First-principles data

Crystal	System	Functional	Remark	Average length of the stretching bonds [Å]
amorphous SiO$_{2}$ with 4.1 OH/nm²	band of the symmetric N-C stretch of CH3 bonded to N (one mode per cell) at the reacting site after the step O-H* + SiMe3(NMe2) → O-SiMe2(NMe2)* + CH4, 1.5 nm² cell	DFT (PBEsol)	one small patch, and a learned potential made the glass; the product may have lower forms	1.473